Computed values

crystal, symmetry, system, method, E_f [eV atom⁻¹]
orthorhombic CrAlSe3, "Cmc2_1, no. 36", "ultrathin sheet, 1 monolayer", r2SCAN+rVV10, -0.88
Zr3PtRhPdAlIn2, Pm, -, MS-B86bl, -0.86